First-principles data

DFT-HSE06 gives a Cd substitutional on Si (Cd<sub>Si</sub>) in ThSi2-type YSi<sub>2</sub> (1 in 20) a ΔE<sub>sub</sub> of 0.10 eV.

r2SCAN+rVV10 gives an Ir substitutional (Ir<sub>Pt</sub>) in fcc Pt (1 in 27) a ΔE<sub>sub</sub> of 0.34 eV.

r2SCAN+SOC predicts that a Sb substitutional on Ta (Sb<sub>Ta</sub>) in LaTa<sub>4</sub>O<sub>12</sub> (Im-3m) (1 in 8) has a ΔE<sub>sub</sub> of 5.78 eV.

DFT-r2SCAN gives a Br substitutional on O (Br<sub>O</sub>) in rhombohedral perovskite LaGaO<sub>3</sub> (1 in 18) (remark: doubtful: it relaxed to a cell whose proportions differ from the given one's by over 8%) a ΔE<sub>sub</sub> of 6.42 eV.

SOGGA gives a Ti substitutional on Mn (Ti<sub>Mn</sub>) in ScMnPd<sub>6</sub> (P4/mmm) (1 in 4) (remark: doubtful: it includes the strain energy of another functional's geometry) a ΔE<sub>sub</sub> of -2.17 eV.

MACE-MPA-0 (machine-learned potential) predicts that Cu substituting for Hg (next to 3 S and 1 Te) in Cd2Hg2S3Te (Pm) (1 in 8) has a ΔE<sub>sub</sub> of 0.11 eV.

AM05 gives a Se substitutional on Te (Se<sub>Te</sub>) (next to 1 Ag and 2 In) in AgIn<sub>5</sub>Te<sub>8</sub> (P-42m) (1 in 16) (remark: doubtful: it includes the strain energy of another functional's geometry) a ΔE<sub>sub</sub> of -0.26 eV.

r2SCAN+SOC predicts that a Sn substitutional on Zr (Sn<sub>Zr</sub>) in ScHfZr<sub>2</sub>N (P2/m) (1 in 12) (remark: doubtful: it includes the strain energy of another functional's geometry) has a ΔE<sub>sub</sub> of 1.10 eV.

DFT-r2SCAN predicts that a Pb substitutional on Ni (Pb<sub>Ni</sub>) in ilmenite NiTiO<sub>3</sub> (1 in 8) (remark: not the ground state) has a ΔE<sub>sub</sub> of 1.69 eV.

r2SCAN+D3(BJ) gives a Cd substitutional on Ga (Cd<sub>Ga</sub>) (site 1 of 4) in ordered In<sub>0.5</sub>Ga<sub>0.5</sub>S<sub>0.125</sub>Se<sub>0.875</sub> (Cm) (1 in 8) a ΔE<sub>sub</sub> of 0.84 eV.

DFT-HSE06 gives As substituting for Sb (site 2 of 5) in BeSb2 (C2/c) (1 in 32) a ΔE<sub>sub</sub> of -0.20 eV.

DFT-PBEsol predicts that a Co substitutional on Ni (Co<sub>Ni</sub>) (next to 3 Al, 1 Cu, 3 Ni and 4 Ti) in Ti<sub>2</sub>Ni<sub>3</sub>CuAl<sub>2</sub> (P3m1) (1 in 12) has a ΔE<sub>sub</sub> of 0.25 eV.

DFT-PBEsol gives a C substitutional on N (C<sub>N</sub>) in Co<sub>8</sub>N (Fm-3m) (1 in 4) a ΔE<sub>sub</sub> of 0.41 eV.

PET-OMat-S+D3(BJ) (machine-learned potential) gives a Rh substitutional on Mo (Rh<sub>Mo</sub>) in 3R-MoS<sub>2</sub> (1 in 16) a ΔE<sub>sub</sub> of 3.21 eV.

r2SCAN+rVV10 gives a vanadium substitutional on W (next to 6 S) in ordered W<sub>0.5</sub>Mo<sub>0.5</sub>SSe (P-6m2) (1 in 6) a ΔE<sub>sub</sub> of -0.41 eV.

SevenNet-l3i5+D3(BJ) (machine-learned potential) gives a Cd substitutional on As (Cd<sub>As</sub>) (site 1 of 4) in anorpiment (As<sub>2</sub>S<sub>3</sub>) (1 in 16) a ΔE<sub>sub</sub> of 0.12 eV.

vdW-DF-cx predicts that an Ag substitutional on Bi (Ag<sub>Bi</sub>) (3-fold site) in laitakarite (Bi<sub>4</sub>Se<sub>3</sub>) (1 in 16) (remark: doubtful: it includes the strain energy of another functional's geometry) has a ΔE<sub>sub</sub> of 1.31 eV.

r2SCAN+SOC gives a W substitutional on Pt (W<sub>Pt</sub>) in MnP-type PtSi (1 in 16) (remark: doubtful: it includes the strain energy of another functional's geometry) a ΔE<sub>sub</sub> of 1.34 eV.

DFT-HSE06 predicts that a Sn substitutional on Sb (Sn<sub>Sb</sub>) in LiTl<sub>2</sub>SbCl<sub>6</sub> (C2/m) (1 in 4) has a ΔE<sub>sub</sub> of -0.06 eV.

DFT (LDA) gives an Al substitutional on Zn (Al<sub>Zn</sub>) (site 6 of 7) in ordered Cd<sub>0.125</sub>Zn<sub>0.875</sub>Te (Cm) (1 in 21) (remark: doubtful: it includes the strain energy of another functional's geometry) a ΔE<sub>sub</sub> of 1.05 eV.

DFT-HSE06 predicts that a Sb substitutional on Co (Sb<sub>Co</sub>) in Co<sub>2</sub>B (I4/mcm) (1 in 16) has a ΔE<sub>sub</sub> of 1.75 eV.

r2SCAN+rVV10 predicts that a Sn substitutional on Si (Sn<sub>Si</sub>) in SrRhCoSi<sub>2</sub> (I-4m2) (1 in 10) has a ΔE<sub>sub</sub> of 0.97 eV.

DFT-HSE06 predicts that an Al substitutional on Ga (Al<sub>Ga</sub>) (site 6 of 8) in ordered GaP<sub>0.875</sub>As<sub>0.125</sub> (P3m1) (1 in 24) (remark: doubtful: it includes the strain energy of another functional's geometry) has a ΔE<sub>sub</sub> of -0.42 eV.

r2SCAN+D3(BJ)-ATM predicts that a P substitutional on Se (P<sub>Se</sub>) (site 1 of 2) in NbSe<sub>2</sub>Br<sub>2</sub> (C2/m) (1 in 20) (remark: doubtful: it includes the strain energy of another functional's geometry) has a ΔE<sub>sub</sub> of 0.71 eV.